Compound  Case  Functional  Remark  Result
IrF6 + Zn → IrF5 + ZnF reaction with all species adsorbed on Ir(111)  -  harmonic transition-state theory on optB88-vdW//rev-vdW-DF2  the same calculation in rev-vdW-DF2 missed its lab check on barriers  log10(kf/s⁻¹) at 200 °C, per site at unit coverages 12.3; log10(kf/s⁻¹) at 300 °C, per site at unit coverages 12.2; log10(kf/s⁻¹) at 400 °C, per site at unit coverages 12.2; log10 kb (s⁻¹ per site, unit coverages) at 300 °C -1.4
sinoite (disilicon dinitride oxide)  (V_N + H_i) complex, charge -1, spin 1/2, about C1 symmetry, nucleus: N with 3 Si at 1.71 to 1.81 Å, 1.81 Å from the atom with the most spin  PBEsol on HSE06 geometries  this charge is never the stable one  a_iso(¹⁴N) 36.7 MHz; b(¹⁴N) in A∥ = a + 2b 2.13 MHz; e²Qq/h (¹⁴N) -2.10 MHz; Voronoi atomic spin population ρ 0.059 electrons